We ran PET-OMat-S (machine-learned potential) on tetragonal BaZnGe3 (No. 107) and found that its C44 is 25.23 GPa, its ν (Hill average) is 0.323, its longitudinal wave speed cL in a polycrystal is 3.556 km s⁻¹, its speed of sound (shear waves, polycrystal) is 1.817 km s⁻¹ and its Debye temperature from elastic constants is 212.0 K. When rhombohedral SrCa2Mg2Ga2 (No. 166) is calculated with PET-OMat-S (machine-learned potential), the C44 is 19.12 GPa, the ν (Hill average) is 0.211, the longitudinal wave speed cL in a polycrystal is 4.278 km s⁻¹, the speed of sound (shear waves, polycrystal) is 2.587 km s⁻¹ and the Debye temperature from elastic constants is 278.3 K. We ran EAM (force field) on tetragonal MoPt4 (No. 139) and found that its C44 is 69.45 GPa and its ν (Hill average) is 0.398. We ran MEAM (force field) on rhombohedral Co3Cu5 (No. 166) and found that its C44 is 50.27 GPa, its ν (Hill average) is 0.346, its longitudinal wave speed cL in a polycrystal is 5.463 km s⁻¹, its speed of sound (shear waves, polycrystal) is 2.653 km s⁻¹ and its Debye temperature from elastic constants is 391.6 K. When SrZrPd2 (P4/mmm) is calculated with MACE-MPA-0 (machine-learned potential), the C44 is 25.05 GPa, the ν (Hill average) is 0.301, the longitudinal wave speed cL in a polycrystal is 3.809 km s⁻¹, the speed of sound (shear waves, polycrystal) is 2.031 km s⁻¹ and the Debye temperature from elastic constants is 239.5 K. We ran Stillinger-Weber (force field) on CdHg2Zn2Te5 (R3m) and found that its C44 is 14.46 GPa, its ν (Hill average) is 0.333, its longitudinal wave speed cL in a polycrystal is 3.236 km s⁻¹, its speed of sound (shear waves, polycrystal) is 1.619 km s⁻¹ and its Debye temperature from elastic constants is 171.3 K. We ran SevenNet-l3i5 (machine-learned potential) on tetragonal MnCoZn2 (No. 139) (remark: doubtful: it relaxed to a cell whose proportions differ from the given one's by over 8%) and found that its C44 is 86.54 GPa, its ν (Hill average) is 0.355, its longitudinal wave speed cL in a polycrystal is 5.191 km s⁻¹, its speed of sound (shear waves, polycrystal) is 2.464 km s⁻¹ and its Debye temperature from elastic constants is 352.6 K. When cubic Ra2ScSbO6 (No. 225) is calculated with DFT (PBEsol), the C44 is 100.9 GPa and the ν (Hill average) is 0.238. We ran MACE-MPA-0 (machine-learned potential) on trigonal PdCuSn2 (No. 164) and found that its C44 is 35.69 GPa, its ν (Hill average) is 0.375, its longitudinal wave speed cL in a polycrystal is 3.629 km s⁻¹, its speed of sound (shear waves, polycrystal) is 1.621 km s⁻¹ and its Debye temperature from elastic constants is 200.4 K. We ran PET-OMAD-S (machine-learned potential) on hexagonal V4ZnGeC2 (No. 187) and found that its C44 is 115.0 GPa, its ν (Hill average) is 0.259, its longitudinal wave speed cL in a polycrystal is 6.679 km s⁻¹, its speed of sound (shear waves, polycrystal) is 3.811 km s⁻¹ and its Debye temperature from elastic constants is 558.0 K. When tetragonal VPd2Zn (No. 123) is calculated with SevenNet-l3i5 (machine-learned potential), the C44 is 52.50 GPa, the ν (Hill average) is 0.356, the longitudinal wave speed cL in a polycrystal is 4.308 km s⁻¹, the speed of sound (shear waves, polycrystal) is 2.038 km s⁻¹ and the Debye temperature from elastic constants is 279.6 K. We ran PET-OMat-S (machine-learned potential) on tetragonal MnFe4Al3 (No. 123) and found that its C44 is 142.6 GPa, its ν (Hill average) is 0.266, its longitudinal wave speed cL in a polycrystal is 6.859 km s⁻¹, its speed of sound (shear waves, polycrystal) is 3.871 km s⁻¹ and its Debye temperature from elastic constants is 566.6 K. When tetragonal Tl4InBr5 (No. 87) is calculated with PET-MAD-S 1.6 (machine-learned potential), the C44 is 1.25 GPa, the ν (Hill average) is 0.382, the longitudinal wave speed cL in a polycrystal is 2.066 km s⁻¹, the speed of sound (shear waves, polycrystal) is 0.903 km s⁻¹ and the Debye temperature from elastic constants is 91.16 K. We ran PET-OMAD-S (machine-learned potential) on tetragonal CaCu2Al2 (No. 129) and found that its C44 is 11.97 GPa, its ν (Hill average) is 0.379, its longitudinal wave speed cL in a polycrystal is 4.819 km s⁻¹, its speed of sound (shear waves, polycrystal) is 2.126 km s⁻¹ and its Debye temperature from elastic constants is 275.4 K. When tetragonal LaPd4In2 (No. 139) is calculated with PET-OMat-S (machine-learned potential), the C44 is 26.15 GPa, the ν (Hill average) is 0.365, the longitudinal wave speed cL in a polycrystal is 3.838 km s⁻¹, the speed of sound (shear waves, polycrystal) is 1.771 km s⁻¹ and the Debye temperature from elastic constants is 219.7 K. When rhombohedral CuPtF6 (No. 148) is calculated with SevenNet-l3i5 (machine-learned potential), the C44 is 18.91 GPa, the ν (Hill average) is 0.283, the longitudinal wave speed cL in a polycrystal is 2.905 km s⁻¹, the speed of sound (shear waves, polycrystal) is 1.597 km s⁻¹ and the Debye temperature from elastic constants is 226.7 K.